Calculated properties

1. amorphous ternary oxide containing gallium and zinc in a mole ratio of 1 to 1, O atom (bonded to 2 Ga and 1 Zn; 2.74 Å from the defect) at interstitial H (charge -1; as H on metal; nearest metals Zn at 1.6 Å, Zn at 2.0 Å, Zn at 3.2 Å, Ga at 3.2 Å and Zn at 3.5 Å): DFT-r2SCAN (remark: not checked against measurements; a learned potential made the glass; usually not the lowest form at this charge; without the cell's charged background, about 0.2 eV higher per unit of positive charge; with the core hole its sign may differ) initial-state O 1s binding-energy shift (relative to its element's mean in the defect-free film) -0.26 eV, initial-state O 1s binding-energy shift (relative to the same atom without the defect) -0.04 eV
2. amorphous InGaZnO_x (In/Ga/Zn molar ratio 10/1/1), O atom (bonded to 4 In; 3.16 Å from the defect) at two interstitial H from a split H2 (charge 0; as one H on metal and a hydroxyl; the metals nearest to either H are In at 1.9 Å, In at 2.0 Å, In at 2.5 Å, In at 2.6 Å and In at 2.7 Å): DFT-r2SCAN (remark: not checked against measurements; a learned potential made the glass; with the core hole its sign may differ) initial-state O 1s binding-energy shift (relative to its element's mean in the defect-free film) 0.48 eV, initial-state O 1s binding-energy shift (relative to the same atom without the defect) -0.16 eV
3. amorphous ternary oxide containing indium and zinc in a mole ratio of 1 to 2, O atom (bonded to 2 In and 1 Zn; 3.20 Å from the defect) at an O vacancy (charge 0; the missing O was bonded to 1 In and 3 Zn; nearest metals Zn at 1.7 Å, In at 2.4 Å, Zn at 2.4 Å, Zn at 2.7 Å and Zn at 3.0 Å): DFT-r2SCAN (remark: not checked against measurements; a learned potential made the glass; with the core hole its sign may differ) initial-state O 1s binding-energy shift (relative to its element's mean in the defect-free film) -0.21 eV, initial-state O 1s binding-energy shift (relative to the same atom without the defect) 0.07 eV
4. amorphous In-Ga-Zn oxide (In:Ga:Zn = 3:1:2), O atom (bonded to 3 In and 1 Zn; 3.94 Å from the defect) at an O vacancy holding two H (charge 0; as two H on metals; the missing O was bonded to 2 In, 1 Ga and 1 Zn; nearest metals In at 2.0 Å, In at 2.2 Å, Ga at 2.3 Å, Zn at 2.8 Å and Ga at 3.3 Å): DFT-r2SCAN (remark: not checked against measurements; a learned potential made the glass; includes a lasting rearrangement of the glass; with the core hole its sign may differ) initial-state O 1s binding-energy shift (relative to its element's mean in the defect-free film) 0.05 eV, initial-state O 1s binding-energy shift (relative to the same atom without the defect) -0.09 eV
5. amorphous ternary oxide containing indium and gallium in a mole ratio of 1 to 5, O atom (bonded to 1 In and 2 Ga; 3.88 Å from the defect) at interstitial H (charge -1; as H on metal; nearest metals In at 1.8 Å, Ga at 2.5 Å, Ga at 2.7 Å, Ga at 2.9 Å and Ga at 3.0 Å): DFT-r2SCAN (remark: not checked against measurements; a learned potential made the glass; usually not the lowest form at this charge; without the cell's charged background, about 0.2 eV higher per unit of positive charge; with the core hole its sign may differ) initial-state O 1s binding-energy shift (relative to its element's mean in the defect-free film) 0.19 eV, initial-state O 1s binding-energy shift (relative to the same atom without the defect) -0.03 eV
6. amorphous InGaZnO_x (In/Ga/Zn molar ratio 5/1/6), O atom (bonded to 4 In; 3.28 Å from the defect) at an O vacancy (charge 0; the missing O was bonded to 1 In and 3 Zn; nearest metals In at 1.8 Å, Zn at 1.9 Å, Zn at 2.1 Å, Zn at 2.7 Å and Zn at 3.7 Å): DFT-r2SCAN (remark: not checked against measurements; a learned potential made the glass; with the core hole its sign may differ) initial-state O 1s binding-energy shift (relative to its element's mean in the defect-free film) 0.26 eV, initial-state O 1s binding-energy shift (relative to the same atom without the defect) -0.16 eV
7. amorphous InGaZnO_x (In/Ga/Zn molar ratio 1/3/6), O atom (bonded to 1 Ga and 3 Zn; 3.61 Å from the defect) at an O vacancy with one H 2.9 Å away (charge -1; as H on metal; the missing O was bonded to 1 Ga and 2 Zn; the metals nearest to the vacant site are Ga at 1.5 Å, Zn at 1.7 Å, Zn at 1.8 Å, Zn at 2.7 Å and Ga at 3.3 Å): DFT-r2SCAN (remark: not checked against measurements; a learned potential made the glass; metals trap two of the electrons, and in HSE06 such forms are almost never as stable as charge +1; without the cell's charged background, about 0.2 eV higher per unit of positive charge; with the core hole its sign may differ) initial-state O 1s binding-energy shift (relative to its element's mean in the defect-free film) -0.23 eV, initial-state O 1s binding-energy shift (relative to the same atom without the defect) -0.06 eV
8. amorphous Ga-Zn oxide (Ga:Zn = 1:2), O atom (bonded to 1 Ga and 2 Zn; 2.86 Å from the defect) at an O vacancy (charge +2; the missing O was bonded to 1 Ga and 3 Zn; nearest metals Zn at 2.1 Å, Zn at 2.3 Å, Zn at 2.5 Å, Ga at 3.1 Å and Zn at 3.3 Å): DFT-r2SCAN (remark: not checked against measurements; a learned potential made the glass; includes a lasting rearrangement of the glass; without the cell's charged background, about 0.2 eV higher per unit of positive charge; with the core hole its sign may differ) initial-state O 1s binding-energy shift (relative to its element's mean in the defect-free film) 0.01 eV, initial-state O 1s binding-energy shift (relative to the same atom without the defect) 0.27 eV
9. amorphous InGaZnO_x (In/Ga/Zn molar ratio 1/4/1), O atom (bonded to 3 Ga; 3.18 Å from the defect) at interstitial H (charge -1; as a hydroxyl; nearest metals Ga at 2.5 Å, Ga at 2.6 Å, In at 2.8 Å, Ga at 2.8 Å and Ga at 3.6 Å): DFT-r2SCAN (remark: not checked against measurements; a learned potential made the glass; metals trap two of the electrons, and in HSE06 such forms are almost never as stable as charge +1; without the cell's charged background, about 0.2 eV higher per unit of positive charge; with the core hole its sign may differ) initial-state O 1s binding-energy shift (relative to its element's mean in the defect-free film) -0.24 eV, initial-state O 1s binding-energy shift (relative to the same atom without the defect) -0.07 eV
10. amorphous InGaZnO_x (In/Ga/Zn molar ratio 1/1/4), O atom (bonded to 1 In, 1 Ga and 1 Zn; 3.64 Å from the defect) at interstitial H (charge +1; as a hydroxyl; nearest metals Zn at 2.4 Å, In at 2.5 Å, Zn at 2.5 Å, In at 2.6 Å and Zn at 2.7 Å): DFT-r2SCAN (remark: not checked against measurements; a learned potential made the glass; includes a lasting rearrangement of the glass; without the cell's charged background, about 0.2 eV higher per unit of positive charge; with the core hole its sign may differ) initial-state O 1s binding-energy shift (relative to its element's mean in the defect-free film) -0.32 eV, initial-state O 1s binding-energy shift (relative to the same atom without the defect) 0.04 eV
11. amorphous In-Ga oxide (In:Ga = 3:1), O atom (bonded to 4 In; 2.79 Å from the defect) at interstitial H (charge -1; as a hydroxyl; nearest metals Ga at 2.4 Å, In at 2.6 Å, In at 2.7 Å, In at 2.8 Å and In at 2.9 Å): DFT-r2SCAN (remark: not checked against measurements; a learned potential made the glass; metals trap two of the electrons, and in HSE06 such forms are almost never as stable as charge +1; includes a lasting rearrangement of the glass; without the cell's charged background, about 0.2 eV higher per unit of positive charge; with the core hole its sign may differ) initial-state O 1s binding-energy shift (relative to its element's mean in the defect-free film) -0.22 eV, initial-state O 1s binding-energy shift (relative to the same atom without the defect) -0.09 eV
12. reduced-density amorphous InGaZnO₄ (ρ = 5.53 g cm⁻³), O atom (bonded to 1 In, 1 Ga and 1 Zn; 3.03 Å from the defect) at two interstitial H from a split H2 (charge 0; as one H on metal and a hydroxyl; the metals nearest to either H are Zn at 1.7 Å, Zn at 1.7 Å, Zn at 2.3 Å, Ga at 2.4 Å and Ga at 2.6 Å): DFT-r2SCAN (remark: not checked against measurements; a learned potential made the glass; with the core hole its sign may differ) initial-state O 1s binding-energy shift (relative to its element's mean in the defect-free film) -0.78 eV, initial-state O 1s binding-energy shift (relative to the same atom without the defect) -0.31 eV
13. amorphous ternary oxide containing indium and zinc in a mole ratio of 2 to 1, O atom (of a hydroxyl; neighbours In at 2.18 Å (which has 5 O), In at 2.22 Å (4 O), In at 2.59 Å (6 O); H at 0.991 Å; 0.99 Å from the defect) at an O vacancy holding two H (charge +2; as one H on metal and a hydroxyl; the missing O was bonded to 4 In; nearest metals In at 1.9 Å, In at 2.4 Å, In at 2.5 Å, In at 2.9 Å and Zn at 3.5 Å): DFT-r2SCAN (remark: not checked against measurements; a learned potential made the glass; without the cell's charged background, about 0.2 eV higher per unit of positive charge; with the core hole its sign may differ) initial-state O 1s binding-energy shift (relative to its element's mean in the defect-free film) 0.84 eV, initial-state O 1s binding-energy shift (relative to the same atom without the defect) 1.67 eV
14. amorphous InGaZnO_x (In/Ga/Zn molar ratio 2/3/1), O atom (bonded to 1 In and 2 Ga; 3.68 Å from the defect) at an O vacancy (charge +2; the missing O was bonded to 2 In, 1 Ga and 1 Zn; nearest metals In at 2.3 Å, Zn at 2.3 Å, In at 2.9 Å, Ga at 2.9 Å and Ga at 3.4 Å): DFT-r2SCAN (remark: not checked against measurements; a learned potential made the glass; without the cell's charged background, about 0.2 eV higher per unit of positive charge; with the core hole its sign may differ) initial-state O 1s binding-energy shift (relative to its element's mean in the defect-free film) 0.18 eV, initial-state O 1s binding-energy shift (relative to the same atom without the defect) 0.52 eV
15. amorphous InGaZnO_x (In/Ga/Zn molar ratio 2/1/1), O atom (neighbours Ga at 1.89 Å (which has 5 O), In at 2.14 Å (6 O), In at 2.18 Å (6 O), In at 2.48 Å (6 O)), no defects, quench #8: DFT-r2SCAN (remark: not checked against measurements; a learned potential made the glass) initial-state O 1s binding-energy shift (relative to its element's mean in the defect-free film) -0.05 eV
16. amorphous InGaZnO_x (In/Ga/Zn molar ratio 1/2/1), O atom (bonded to 3 In and 1 Ga; 2.59 Å from the defect) at an O vacancy with one H 3.9 Å away (charge -1; as H on metal; the missing O was bonded to 1 In, 2 Ga and 1 Zn; the metals nearest to the vacant site are Ga at 1.8 Å, In at 2.0 Å, In at 2.2 Å, Zn at 2.5 Å and In at 3.2 Å): DFT-r2SCAN (remark: not checked against measurements; a learned potential made the glass; the structure isn't a minimum in HSE06; metals trap two of the electrons, and in HSE06 such forms are almost never as stable as charge +1; without the cell's charged background, about 0.2 eV higher per unit of positive charge; with the core hole its sign may differ) initial-state O 1s binding-energy shift (relative to its element's mean in the defect-free film) 0.77 eV, initial-state O 1s binding-energy shift (relative to the same atom without the defect) 0.01 eV